{"compound": "O vacancy in the near-interface region of amorphous HfO2 on a single WSe2 layer", "system": "a-HfO2 side, 2.0 Å from interface 1, site with 3 Hf nearest neighbors", "method": "HISS", "remark": "one site in one model; shallow levels aren't counted; the defect moves or rebonds away from this site; includes a wider rearrangement of the stack; a lower structure may be missing", "most stable charge state from VBM to CBM of ML WSe2 [e]": 2}